## Ca₂CrMoO₈ [I-4m2, #119]
DFT (PBE) results
remark: doubtful
hole mass (harmonic mean over directions): 8.293 m_e

## CaH12O6Cl2 [P321]
DFT-LDA results
hole mass (harmonic mean over directions): 1.722 m_e

## BaGeBr₄ [P4/nmm, #129]
DFT-LDA results
hole mass (harmonic mean over directions): 0.893 m_e

## La2Zr2O7 [Fd-3m]
DFT (PBEsol) results
remark: doubtful
hole mass (harmonic mean over directions): 0.802 m_e

## Cd₃HgS₂Se₂ [Pmm2, #25]
DFT (PBE) results
remark: doubtful: the gap is so narrow that the bands may be inverted
hole mass (harmonic mean over directions): 0.103 m_e

## InGa₂AlO₆ [Cm, #8]
DFT (PBEsol) results
remark: doubtful
hole mass (harmonic mean over directions): 3.760 m_e

## Mg₂CdZn₂O₅ [R3m, #160]
PW91 results
hole mass (harmonic mean over directions): 1.032 m_e

## InAlO₃ [R32, #155], under biaxial strain of -0.5% in the (0001) plane
DFT (r2SCAN) results
remark: doubtful
hole mass (harmonic mean over directions): 1.661 m_e

## β-quartz silica, uniaxially strained by -2.4% along [1-100]
PW91 results
remark: doubtful
hole mass (harmonic mean over directions): 2.526 m_e

## Ga5AlP2As4 [R3], at 6 GPa
PBEsol+D3 results
hole mass (harmonic mean over directions): 0.228 m_e

## AlB₃N₄ [Imm2, #44], at 1.5 GPa
GFN1-xTB (tight binding) results
remark: doubtful
hole mass (harmonic mean over directions): 1.330 m_e

## hexagonal sodium antimonide [P6₃/mmc, #194]
PBE+D3(BJ) results
hole mass (harmonic mean over directions): 0.158 m_e

## ordered Zr₀.₂₅Hf₀.₇₅O₂ [C222, #21]
DFT (PBE) results
remark: doubtful
hole mass (harmonic mean over directions): 1.863 m_e

## Lu₂InGaO₆ [P-3m1, #164]
DFT (PBE) results
remark: doubtful
hole mass (harmonic mean over directions): 0.581 m_e

## In₄GaAlP₆ [Cm, #8], uniaxially strained by -1.5% along [100]
rVV10 results
hole mass (harmonic mean over directions): 0.179 m_e

## CuInP2Se6, sheet, +2% uniaxial strain along a shortest lattice vector
DFT (PBEsol) results
remark: doubtful
hole mass (harmonic mean over directions): 0.522 m_e